Calculated properties

At the HSE06 on r2SCAN geometries level, a Ga atom (bonded to 5 O; 2.60 Å from the defect) at interstitial H (charge -1; as a hydroxyl; nearest metals In at 2.6 Å, Ga at 2.6 Å, In at 2.6 Å, Ga at 2.9 Å and Ga at 3.3 Å) in amorphous multicomponent oxide with In, Ga and Zn cations in a mole ratio of 1:2:1 (remark: such values missed their lab check; a learned potential made the glass; metals trap two of the electrons, and in HSE06 such forms are almost never as stable as charge +1; includes a lasting rearrangement of the glass) shows a C_Q (e²qQ/h) of ⁷¹Ga of -12.4 MHz.
According to HSE06 on r2SCAN geometries, a Ga atom (bonded to 4 O; 3.38 Å from the defect) at an O vacancy (charge 0; the missing O was bonded to 1 In and 2 Ga; nearest metals Ga at 1.3 Å, Ga at 1.7 Å, In at 2.5 Å, Ga at 3.1 Å and Ga at 3.4 Å) in amorphous multicomponent oxide with In, Ga and Zn cations in a mole ratio of 1:4:1 (remark: such values missed their lab check; a learned potential made the glass) has a C_Q (e²qQ/h) of ⁷¹Ga of 18.1 MHz.
At the LAK on r2SCAN geometries level, a Ga atom (bonded to 4 O at 1.81 to 1.86 Å) in reduced-density amorphous InGaZnO4 (ρ = 5.53 g cm⁻³) (defect-free, quenched sample 7) (remark: such values missed their lab check; a learned potential made the glass) shows a C_Q (e²qQ/h) of ⁷¹Ga of 12.1 MHz.
At the r2SCAN level, a Ga atom (bonded to 4 O; 2.56 Å from the defect) at interstitial H (charge -1; as H on metal; nearest metals Ga at 1.6 Å, Ga at 2.3 Å, Ga at 2.6 Å, Ga at 2.7 Å and Ga at 3.1 Å) in amorphous-phase Ga2O3 (remark: such values missed their lab check; a learned potential made the glass; usually not the lowest form at this charge; includes a lasting rearrangement of the glass) shows a C_Q (e²qQ/h) of ⁷¹Ga of -7.3 MHz and an EFG asymmetry parameter η of 0.32.
At the HSE06 on r2SCAN geometries level, a Ga atom (bonded to 4 O; 3.68 Å from the defect) at an O vacancy holding one H (charge -1; as H on metal; the missing O was bonded to 3 In; nearest metals In at 1.4 Å, In at 2.1 Å, In at 2.3 Å, Zn at 2.9 Å and Zn at 3.3 Å) in amorphous multicomponent oxide with In, Ga and Zn cations in a mole ratio of 4:2:3 (remark: such values missed their lab check; a learned potential made the glass; it may ionize in a larger cell; metals trap two of the electrons, and in HSE06 such forms are almost never as stable as charge +1; the sign means little, as η is near 1) shows a C_Q (e²qQ/h) of ⁷¹Ga of 16.4 MHz.
At the r2SCAN with semicore states level, a Ga atom (bonded to 5 O at 1.83 to 2.08 Å) in amorphous multicomponent oxide with In, Ga and Zn cations in a mole ratio of 1:3:6 (defect-free, quenched sample 4) (remark: such values missed their lab check; a learned potential made the glass) shows a C_Q (e²qQ/h) of ⁷¹Ga of -9.6 MHz.
According to LAK on r2SCAN geometries, a Ga atom (bonded to 4 O; 3.23 Å from the defect) at an O vacancy holding one H (charge -1; as H on metal; the missing O was bonded to 2 In and 1 Ga; nearest metals In at 1.4 Å, In at 1.9 Å, Ga at 2.2 Å, In at 3.4 Å and In at 3.4 Å) in amorphous indium-gallium oxide (2:1 In:Ga) (remark: such values missed their lab check; a learned potential made the glass; metals trap two of the electrons, and in HSE06 such forms are almost never as stable as charge +1) has a C_Q (e²qQ/h) of ⁷¹Ga of 22.3 MHz.
According to HSE06 on r2SCAN geometries, a Ga atom (bonded to 4 O; 2.73 Å from the defect) at interstitial H (charge +1; as a hydroxyl; nearest metals In at 2.6 Å, Ga at 2.6 Å, In at 2.7 Å, Ga at 2.7 Å and Ga at 3.0 Å) in amorphous multicomponent oxide with In, Ga and Zn cations in a mole ratio of 2:2:1 (remark: such values missed their lab check; a learned potential made the glass) has a C_Q (e²qQ/h) of ⁷¹Ga of -13.1 MHz.
At the LAK on r2SCAN geometries level, a Ga atom (bonded to 4 O; 2.44 Å from the defect) at interstitial H (charge -1; as a hydroxyl; nearest metals Ga at 2.4 Å, Zn at 2.5 Å, Zn at 2.6 Å, Ga at 2.8 Å and Ga at 3.0 Å) in amorphous In-Ga-Zn oxide (In:Ga:Zn = 1:1:4) (remark: such values missed their lab check; a learned potential made the glass; it may ionize in a larger cell; metals trap two of the electrons, and in HSE06 such forms are almost never as stable as charge +1; the sign means little, as η is near 1) shows a C_Q (e²qQ/h) of ⁷¹Ga of 24.8 MHz.
At the HSE06 on r2SCAN geometries level, a Ga atom (bonded to 4 O at 1.85 to 1.89 Å) in amorphous multicomponent oxide with In, Ga and Zn cations in a mole ratio of 1:1:2 (defect-free, quenched sample 4) (remark: such values missed their lab check; a learned potential made the glass) shows a C_Q (e²qQ/h) of ⁷¹Ga of 7.8 MHz.
According to r2SCAN, a Ga atom (bonded to 5 O; 2.81 Å from the defect) at interstitial H (charge -1; as a hydroxyl; nearest metals In at 2.6 Å, Ga at 2.6 Å, Ga at 2.8 Å, In at 2.8 Å and In at 3.1 Å) in amorphous multicomponent oxide with In, Ga and Zn cations in a mole ratio of 10:1:1 (remark: such values missed their lab check; a learned potential made the glass; it may ionize in a larger cell; metals trap two of the electrons, and in HSE06 such forms are almost never as stable as charge +1; includes a lasting rearrangement of the glass) has a C_Q (e²qQ/h) of ⁷¹Ga of 14.8 MHz and an EFG asymmetry parameter η of 0.89.
At the HSE06 on r2SCAN geometries level, a Ga atom (bonded to 4 O; 2.65 Å from the defect) at interstitial H (charge +1; as a hydroxyl; nearest metals Ga at 2.3 Å, Zn at 2.5 Å, In at 2.5 Å, Ga at 2.6 Å and Zn at 2.9 Å) in amorphous multicomponent oxide with In, Ga and Zn cations in a mole ratio of 2:1:2 (remark: such values missed their lab check; a learned potential made the glass) shows a C_Q (e²qQ/h) of ⁷¹Ga of 18.6 MHz.